Computed values

| Compound | Space group | Theory | Result |
|---|---|---|---|
| Sr2PtAu | P4/mmm | DFT-PBEsol | wavenumber of the lowest-lying optical phonon at the Brillouin zone centre (negative if imaginary) 57.50 cm-1; ρ_ph(300 K) in the ab plane 12.79 μΩ·cm; phonon resistivity ρ_ph parallel to c at T = 300 K 13.97 μΩ·cm; electron-phonon coupling constant λ 0.269; electronic mean free path at T = 300 K 12.45 nm |
| AuLaSe2 | Pnnm | PET-OMat-S (machine-learned potential) | wavenumber of the lowest-lying optical phonon at the Brillouin zone centre (negative if imaginary) 18.39 cm-1 |